Simulation summary

Q: What does optB88-vdW//rev-vdW-DF2 give for the reaction Al(CH3)3* → Al(CH3)2* + CH3* on Mo(321) precovered with 7.2 CH3 per nm² (1.11 nm² cell) (remark: the same calculation in rev-vdW-DF2 missed its lab check on clean surfaces' barriers; the saddle has no imaginary mode on a rigid slab; the layer rearranges into a higher form than its reference, and a lower one may exist; the search may have missed a lower arrangement of the layer)?
A: The energy of the transition state relative to the gas-phase reactant is 0.25 eV.